Simulation summary

a-HfO2 (6.7 OH/nm²), surface Hf atom (bonded to 6 O, and to F of the adsorbate; 3.0 Å below the adsorbate-free surface's top heavy atom) beside reacted HF (split into F (on Hf) and H (on O)), coverage = 0.84/nm2 by PBEsol ΔSCF on r2SCAN+rVV10 geometries (remark: its lab check passed, but had no case like this; one small patch, and a learned potential made the glass; other products may be lower; less sure for a transition metal in a compound) → binding energy offset of the hafnium 4f7/2 photoemission peak from the substrate's own peak 0.56 eV